Ba3La [Fm-3m]; r²SCAN; average DOS within approximately ±0.2 eV of the Fermi level: 1.093 states/eV per atom; ⟨v_F⟩: 3.474 10⁵ m/s
GaAl2PAs2 [I-4m2], +1.2% biaxial strain in the (001) plane; PET-OMat-S (machine-learned potential); elastic strain energy: 2.234 meV per atom; mean in-plane stress (negative in compression): 1.295 GPa
PtPbPO₆ [P312]; GGA-PBEsol; lowest zone-centre optic mode frequency (negative when imaginary): 84.64 cm^-1
AgLaPtAu [R3m]; BEEF-vdW; formation energy from the elements: -0.7 eV/atom